At the PBE+D3(BJ) level, chair graphane (CH) (sheared by +3% between the [112̄0] and [11̄00] axes) shows a calculated band gap of 3.61 eV.
At the r²SCAN level, FeHf₆TeS (No. 174) (remark: doubtful) shows a volume of 18.9 Å³ per atom.
According to PW91, TiS₂ (titanium disulfide) (No. 194) (at p = 4 GPa) has a density of states at the Fermi level of 0.293 states/eV per atom.
According to WC, HfPbLi₂Se₄ (No. 25) (at p = 2 GPa) has a volume of 21.8 Å³ per atom.
At the RPBE level, Na₆S₅O (No. 157) (+1.2% biaxial strain parallel to (0001)) shows a mean electron mass of 0.36 electron masses.
At the SevenNet-0 (machine-learned potential) level, Hg₅Se₂Te₃ (No. 5) (+3% biaxial strain in (001), no Poisson relaxation) shows an energy relative to the unstrained cell of 13.96 meV/atom and a mean in-plane stress, positive in tension of 2.034 GPa.
According to rSCAN, FeCoPt (P3m1) has a density of states within about 0.2 eV of the Fermi level of 0.923 states/eV per atom, a mean Fermi velocity of 3.267 10⁵ m/s, a spin polarisation near the Fermi level of -65.15 % and a largest spin moment on one atom of 3.032 μB.
At the B3LYP level, Sn₂LuCsO₆ (No. 38) (at p = 1.5 GPa) shows a calculated band gap of 2.95 eV.
According to GGA-PBEsol, MgZnO2 (Pc) has a volume of 11.9 Å³ per atom.
According to PET-OMat-S (machine-learned potential), PbCo₂V (No. 225) has a volume of 14.4 Å³ per atom.
According to LDA, LuRbS₂ (No. 166) has a mean electron mass of 0.50 electron masses.
At the PET-OMat-S (machine-learned potential) level, Heusler SnCo₂Ti (uniaxial [110] strain of +2%, laterally clamped) shows an energy relative to the unstrained cell of 4.795 meV/atom and a uniaxial stress, positive in tension of 5.381 GPa.
At the GGA-PBEsol level, anti-Ruddlesden-Popper Ca₄Sb₂O (-3% biaxial strain parallel to (001)) shows a lowest optical phonon at the zone centre (negative if imaginary) of -53.41 cm⁻¹.
According to MACE-MPA-0 (machine-learned potential), Ni₂Rh (No. 164) has a shear modulus (Hill average) of 103.9 GPa, a Young's modulus (Hill average) of 269.5 GPa, an elastic constant C11 of 377.3 GPa, an elastic constant C12 of 155.4 GPa, an elastic constant C13 of 129.9 GPa and an elastic constant C33 of 406.8 GPa.
At the r²SCAN+D3(BJ) level, RuO₄ (ruthenium tetroxide) (No. 15) (at p = 2 GPa) shows a mean electron mass of 2.51 electron masses.
At the optB88-vdW level, NbNaO₂ (No. 194) shows a bulk modulus of 154 GPa.